DFT results

Compound & Symmetry & System & Method & Remark & Result & experiment \\
\hline
MnCoTe$_2$ & P$\bar{4}$m2 & - & rVV10 & doubtful & wavenumber of the lowest-lying optical phonon at the Brillouin zone centre (negative if imaginary) 57.70 cm⁻¹ & - \\
IGZO (InGaZnO$_4$) & R3m & point defect Sc$_{Ga}$, sublattice concentration 1/7 & PBEsol & - & theoretical largest spacing between adjacent energy levels near the Fermi level 1.326 eV; theoretical ε(lowest unoccupied) − ε(highest occupied) 1.326 eV & undoped InGaZnO4 (R-3m): band gap = 3.5 eV (single crystal) \\
BeCdSSe(11$\bar{2}$0) surface & P3m1 & 9.5 Å thin film & HSE06 & - & theoretical band gap E$_g$ 2.69 eV & - \\
VMo7 & R-3m & neutral V vacancy, 32-atom cell, V-rich & vdW-DF2 & doubtful: it includes the strain energy of another functional's geometry & defect formation enthalpy ΔH$_f$ 2.53 eV & - \\
NpAl$_4$ & Imma & - & mBEEF & not the ground state & near-Fermi-level density of states (DOS, window half-width ≈ 0.4 eV) 1.088 states/eV per atom; spin polarization near the Fermi level 63.35 %; maximum atom-resolved spin moment 3.795 μ_B & - \\
FeCuO3 & R-3 & neutral O vacancy, 40-atom cell & r2SCAN+rVV10 & not the ground state & net spin magnetisation per cell 26 μ_B; maximum atom-resolved spin moment 2.945 μ_B & - \\
WTe2 & P-6m2 & sheet, 3 layers & r2SCAN+rVV10 & - & nearest-neighbor distance averaged over all atoms 2.722 Å; thickness between the outermost atoms 18.55 Å; mean interlayer distance 7.473 Å & - \\
Ti3N & P6322 & neutral Ti interstitial, 24-atom cell & PBEsol & - & near-Fermi-level density of states (DOS, window half-width ≈ 0.4 eV) 0.805 states/eV per atom & - \\
CsCaHF2 & P4/mmm & Ba substituting for Cs, 1 in 8 & AM05 & doubtful: it includes the strain energy of another functional's geometry & ΔE$_{sub}$ 1.20 eV & - \\
MnFeNiGa & F-43m & (110) surface, 6.0 Å film & HSE06 & doubtful: it includes the strain energy of another functional's geometry & surface energy γ 1.00 J m-2 & - \\
RuFe$_2$Al$_3$(110) surface & P4/mmm & 8.2 Å thin film & r2SCAN & doubtful & work function φ 4.70 eV & - \\
TaNb$_2$Mo$_4$W$_4$ & C2/m & - & N12 & doubtful: it includes the strain energy of another functional's geometry & heat of formation -0.09 eV per atom & - \\
antiperovskite Ca$_3$GeN & - & point defect Ge$_{N}^{0}$, supercell of 35 atoms & PBEsol & - & near-Fermi-level density of states (DOS, window half-width ≈ 0.4 eV) 0.626 states/eV per atom & - \\
KMg$_2$Zn$_2$Bi$_3$ & R$\bar{3}$m & - & r2SCAN & doubtful: the cell and its end members may not have kept one structure & mixing enthalpy with respect to R$\bar{3}$m KMg$_4$Bi$_3$ and R$\bar{3}$m KZn$_4$Bi$_3$ -28.07 meV/atom & - \\
Mg2SSe & I-42d & (110) surface, 8.2 Å film & rSCAN & - & electron affinity χ 3.08 eV & - \\
nine-layer rhombohedral barium ruthenate & - & point defect Na$_{Ba}$ (site 2 of 2), sublattice concentration 1/6 & HISS & doubtful: the cells may differ in a second way, such as a distortion that only some of them made, so their differences needn't come from the stated change & near-Fermi-level density of states (DOS, window half-width ≈ 0.4 eV) 0.251 states/eV per atom & - \\
La$_2$ZnIn(110) surface & P4/mmm & 5.3 Å thin film & PBEsol & doubtful: the cells may differ in a second way, such as a distortion that only some of them made, so their differences needn't come from the stated change & near-Fermi-level density of states (DOS, window half-width ≈ 0.2 eV) 1.261 states/eV per atom & - \\
Mg$_5$PdAg$_4$ & - & film, in (101) orientation,, approximately 13 Å thick, {510} in cubic notation, with gold replacing the outermost silver & HSE06 & - & near-Fermi-level density of states (DOS, window half-width ≈ 0.2 eV) 0.271 states/eV per atom & - \\
Ti6ZnAs2 & P-62m & (10-10) surface, 5.9 Å film & SCAN+rVV10 & - & work function φ 3.99 eV & - \\
CaCu6Ge2 & P4/mmm & - & PBEsol & - & atomic volume 14.5 A^3/atom & - \\
Li$_2$B$_2$S$_5$ & Cmcm & point defect C$_{B}$, sublattice concentration 1/8 & PBEsol+SOC & - & net spin magnetisation per cell 1 μ_B; maximum atom-resolved spin moment 0.284 μ_B; maximum on-site orbital magnetic moment (absolute value) 0.000 μ_B & - \\
SrLaF$_5$ & P4/mmm & - & r2SCAN & - & atomic volume 14.3 A^3/atom & - \\
Zr$_4$InC$_2$Se & P$\bar{6}$m2 & - & r2SCAN+SOC & - & near-Fermi-level density of states (DOS, window half-width ≈ 0.4 eV) 0.235 states/eV per atom & - \\
MgCdS$_2$(010) surface & Pmmn & 15.9 Å thin film & WC & - & VBM depth below vacuum 5.19 eV & - \\